Task: estimate the DFT-PBEsol result for ordered Cs$_{0.5}$Rb$_{0.5}$AgS in #99.
Answer: enthalpy of formation -0.62 eV per atom